DFT results

## Cu3Mn(SeO3)4 [P-1, No. 2]
r²SCAN+U results
other spins edge below the valence band top: 1.04 eV
other spins edge above the conduction band bottom: 2.72 eV